[DFT-HSE06] trigonal LaSr2Te3 (11-20) surface (P-3m1), 9.2-Å-thick slab: computed band gap E_g = 0.00 eV
[DFT-HSE06] hexagonal Co2Mn2SiGe (11-20) surface (P-6m2), 7.9-Å-thick slab: computed band gap E_g = 0.00 eV
[DFT-HSE06] orthorhombic ZrHf3Ba6O14 (Amm2): computed band gap E_g = 4.98 eV
[HSE12s] alpha-PbO2 (010) surface, 11.9-Å-thick slab: computed band gap E_g = 1.28 eV [experimental value: bulk PbO2 (β, P42/mnm): optical gap 1.7 eV]